1. Sr(BF4)2 (strontium tetrafluoroborate) in P-3m1, hole carriers: HSE06 + spin-orbit coupling (remark: The holes are so heavy that they may hop rather than move in bands, which the calculation assumes) thermoelectric power at 300 K and a carrier density of 1e+18 cm⁻³ 800 uV/K, thermoelectric power at 300 K and a carrier density of 1e+19 cm⁻³ 602 uV/K, thermoelectric power at 300 K and a carrier density of 1e+20 cm⁻³ 405 uV/K, thermoelectric power at 300 K and a carrier density of 1e+21 cm⁻³ 218 uV/K
2. ordered Mg0.5Zn0.5Te in Cm, n-type carriers: HSE06 + spin-orbit coupling thermoelectric power at 900 K and a carrier density of 1e+18 cm⁻³ -463 uV/K, thermoelectric power at 900 K and a carrier density of 1e+19 cm⁻³ -278 uV/K, thermoelectric power at 900 K and a carrier density of 1e+20 cm⁻³ -154 uV/K
3. YBi2MnO6 in P1: r2SCAN+U and HSE06 (remark: signs depend on the cell's orientation) piezoelectric constant e31 0.28 C m⁻², piezoelectric constant e32 0.10 C m⁻², piezoelectric constant e33 0.98 C m⁻², piezoelectric constant e34 0.09 C m⁻², piezoelectric constant e35 -0.44 C m⁻², piezoelectric constant e36 -0.21 C m⁻²
4. GaAs3O9 in Cc: r2SCAN meta-GGA refractive index for light polarized at θ = 18° from z and φ = 0° from x 1.755, n (E ∥ b) 1.772, refractive index for light polarized at θ = 72° from z and φ = 180° from x 1.777
5. AuClF in P-1: r2SCAN+rVV10 theoretical lowest direct bandgap 1.59 eV, theoretical E_g (with SOC) 1.34 eV
6. Ag2HgSnSe3S in Cm, n-type carriers: r2SCAN + spin-orbit coupling (remark: The undoped crystal's own electrons and holes change the coefficient by 10 μV/K or more up to 10¹⁸ per cm³ at 600 K and up to 10¹⁹ at 900 K, and the second set's often at heavier doping and lower temperature too. Those values hang on the gap, and on giving electrons and holes the same relaxation time. r2SCAN usually makes a gap too narrow. HSE06 gives these bands a gap of 0.57 eV) maximum power factor per unit relaxation time (PF/τ) for Seebeck magnitudes ≥ 100 μV/K at 600 K 2.6 ×10¹⁰ W/(m K² s), maximum power factor per unit relaxation time (PF/τ) for Seebeck magnitudes ≥ 100 μV/K at 900 K 5.1 ×10¹⁰ W/(m K² s)
7. ZrP2O7 (zirconium pyrophosphate) in Pnnm, n-type carriers: HSE06 + spin-orbit coupling thermoelectric power at 900 K and a carrier density of 1e+18 cm⁻³ -671 uV/K, thermoelectric power at 900 K and a carrier density of 1e+19 cm⁻³ -474 uV/K, thermoelectric power at 900 K and a carrier density of 1e+20 cm⁻³ -285 uV/K, thermoelectric power at 900 K and a carrier density of 1e+21 cm⁻³ -144 uV/K
8. NdAu2In in Fm-3m: r2SCAN meta-GGA plasma energy ħω_p 5.8 eV, RMS Fermi speed 0.87 ×10⁶ m/s, total DOS at the Fermi level (both spins) 0.38 per eV per atom, EPC constant λ 1.07, λ_tr 0.98, λ_tr-weighted median phonon energy 3.3 meV
9. GeSi2S6 in C2/c: r2SCAN meta-GGA lattice vibrational free energy at 50 K 51 meV/atom, lattice vibrational free energy at 100 K 48 meV/atom, lattice vibrational free energy at 200 K 34 meV/atom, lattice vibrational free energy at 298 K 12 meV/atom, lattice vibrational free energy at 600 K -96 meV/atom, lattice vibrational free energy at 1000 K -296 meV/atom
10. Sr2AgSbO6 in P21/c, n-type carriers: r2SCAN + spin-orbit coupling (remark: The undoped crystal's own electrons and holes change the coefficient by 10 μV/K or more up to 10¹⁸ per cm³ at 900 K, and the second set's often at heavier doping and lower temperature too. Those values hang on the gap, and on giving electrons and holes the same relaxation time. r2SCAN usually makes a gap too narrow. HSE06 gives these bands a gap of 2.50 eV) thermoelectric power at 300 K and a carrier density of 1e+18 cm⁻³ -750 uV/K, thermoelectric power at 300 K and a carrier density of 1e+19 cm⁻³ -551 uV/K, thermoelectric power at 300 K and a carrier density of 1e+20 cm⁻³ -353 uV/K, thermoelectric power at 300 K and a carrier density of 1e+21 cm⁻³ -157 uV/K
11. Na2PdH4 in I4/mmm: r2SCAN meta-GGA highest infrared-active longitudinal optical mode frequency 1679 cm-1
12. melilite-type Ca2BeSi2O7: r2SCAN meta-GGA root-mean-square displacement of Ca along one axis at 298 K 0.087 Å, root-mean-square displacement of Be along one axis at 298 K 0.077 Å, root-mean-square displacement of Si along one axis at 298 K 0.063 Å, root-mean-square displacement of O along one axis at 298 K 0.086 Å